Simulation summary

r²SCAN gives hexagonal NaNbO2 (P-6m2) a theoretical density of 5.61 g/cm³, an E_compound − E_competing phases of 14 meV per atom and a cohesive energy Ec of 5.75 eV per atom. r²SCAN predicts that orthorhombic LaNiGa2 (Cmcm) has a theoretical density of 7.08 g/cm³, an E_compound − E_competing phases of 8 meV per atom, a cohesive energy Ec of 4.23 eV per atom and a D(EF) of 0.76 per eV per atom. r²SCAN gives Sc5Sb4Se (I4/m) a theoretical density of 5.37 g/cm³, an E_compound − E_competing phases of 6 meV per atom, a cohesive energy Ec of 4.55 eV per atom and a D(EF) of 0.26 per eV per atom. r²SCAN predicts that trigonal Lu3BiSb2 (P-3m1) has a theoretical density of 9.45 g/cm³, an E_compound − E_competing phases of 1 meV per atom, a cohesive energy Ec of 4.50 eV per atom and a D(EF) of 0.11 per eV per atom.